Computed values

crystal, symmetry, system, observed, theory, remark, result
CsRb3TlBr5, P1, -, -, r2SCAN meta-GGA, -, average high-frequency dielectric constant 2.734; orientationally averaged refractive index in the long-wavelength limit 1.654
ZnIn2SeS3, Cm, -, -, r²SCAN+D3(BJ)-ATM, -, average high-frequency dielectric constant 5.805; orientationally averaged refractive index in the long-wavelength limit 2.409
Na3Ba3P2Sb, P-62m, -, -, r2SCAN meta-GGA, doubtful, average high-frequency dielectric constant 7.677; orientationally averaged refractive index in the long-wavelength limit 2.771
Ba3SiSe4O, "R3m, rhombohedral", -, -, DFT (PBEsol), -, average high-frequency dielectric constant 5.459; orientationally averaged refractive index in the long-wavelength limit 2.336; optical anisotropy Δn (ne − no) -0.234
YLuO4, "C2/m, monoclinic", -, -, r2SCAN meta-GGA, -, average high-frequency dielectric constant 3.923; orientationally averaged refractive index in the long-wavelength limit 1.981
alpha-PbO2-type SnO2, Pbcn, +1.6% biaxial strain in the (001) plane, "unstrained SnO2 (P42/mnm): electronic permittivity = 4.1 (approximate value); unstrained SnO2 (rutile, P42/mnm): refractive index = 2 (approximate)", DFT (PBEsol), doubtful, average high-frequency dielectric constant 4.961; orientationally averaged refractive index in the long-wavelength limit 2.227
ScIn2AuO6, "P-1, triclinic", -, -, SOGGA11, -, average high-frequency dielectric constant 5.612; orientationally averaged refractive index in the long-wavelength limit 2.369
BaRaSe2, "P4/mmm, tetragonal", 1 + 1 superlattice, -, DFT (PBEsol), -, average high-frequency dielectric constant 5.404; orientationally averaged refractive index in the long-wavelength limit 2.325; optical anisotropy Δn (ne − no) 0.000
In3AlP4, "R3m, rhombohedral", +0.75% shear strain between [11-20] and [0001], -, DFT (PBEsol), doubtful, average high-frequency dielectric constant 10.33; orientationally averaged refractive index in the long-wavelength limit 3.215
MgGaAsO, Pca21, -, -, r²SCAN+D3(BJ), -, average high-frequency dielectric constant 7.298; orientationally averaged refractive index in the long-wavelength limit 2.701
Rb2NaRhI4Br2, "C2/m, monoclinic", -, -, r²SCAN+D3(BJ), -, average high-frequency dielectric constant 3.963; orientationally averaged refractive index in the long-wavelength limit 1.991
Sc2CuAgSe4, "Cm, monoclinic", at 6 GPa, -, r2SCAN meta-GGA, doubtful, average high-frequency dielectric constant 10.19; orientationally averaged refractive index in the long-wavelength limit 3.191
CdSbS2Br, "C2/m, monoclinic", -, -, EV93, -, average high-frequency dielectric constant 7.064; orientationally averaged refractive index in the long-wavelength limit 2.658
BaSrMgB2S6, "Cm, monoclinic", -1% biaxial strain in the (100) plane, -, r²SCAN+D3(BJ)-ATM, -, average high-frequency dielectric constant 4.713; orientationally averaged refractive index in the long-wavelength limit 2.171
CsVOBr4, "C2, monoclinic", -, -, r2SCAN meta-GGA, doubtful, average high-frequency dielectric constant 3.696; orientationally averaged refractive index in the long-wavelength limit 1.923
KAgGa2S4, I-42m, -, -, r2SCAN meta-GGA, -, average high-frequency dielectric constant 5.128; orientationally averaged refractive index in the long-wavelength limit 2.264
GaAlB2As4, "Amm2, orthorhombic", -, -, DFT (PBEsol), doubtful, average high-frequency dielectric constant 12.28; average lattice thermal conductivity at room temperature 47.88 W/m·K; orientation-averaged phonon thermal conductivity at room temperature for isotopically pure material 49.52 W/m·K; orientationally averaged refractive index in the long-wavelength limit 3.504
In2Al3Sb5, "I-4m2, tetragonal", -, -, DFT (PBEsol), doubtful, average high-frequency dielectric constant 15.46; orientationally averaged refractive index in the long-wavelength limit 3.932
Cd2Zn2Se3Te, "C2, monoclinic", -, -, r2SCAN meta-GGA, doubtful, average high-frequency dielectric constant 6.880; orientationally averaged refractive index in the long-wavelength limit 2.623
TiPb2O6, P-31m, -, -, DFT (PBEsol), doubtful, average high-frequency dielectric constant 8.513; orientationally averaged refractive index in the long-wavelength limit 2.918
K3Sc3SeS2Te3, "Cm, monoclinic", -, -, r2SCAN meta-GGA, -, average high-frequency dielectric constant 6.593; orientationally averaged refractive index in the long-wavelength limit 2.568
Hf2ZrS6, Cm, -1% uniaxial strain along [100], -, DFT (PBEsol), doubtful, average high-frequency dielectric constant 11.06; orientationally averaged refractive index in the long-wavelength limit 3.325
NaLa2TaO6, P21/c, -, -, r2SCAN meta-GGA, -, average high-frequency dielectric constant 4.197; orientationally averaged refractive index in the long-wavelength limit 2.049
AgInBr2I2, "P1, triclinic", -, -, r²SCAN+D3(BJ)-ATM, -, average high-frequency dielectric constant 3.662; orientationally averaged refractive index in the long-wavelength limit 1.913